DFT results

RhGe$_5$P$_3$ (space group P1, #1) / r2SCAN meta-GGA / V/N: 19 Å³ per atom
BaMn2N2 (space group I4/mmm) / r2SCAN meta-GGA / V/N: 15 Å³ per atom
EuO(OH) (space group Pmn2$_1$, #31) / r2SCAN meta-GGA / V/N: 12 Å³ per atom
Mn2WO6 (space group P6322) / r2SCAN+U+rVV10 / V/N: 11 Å³ per atom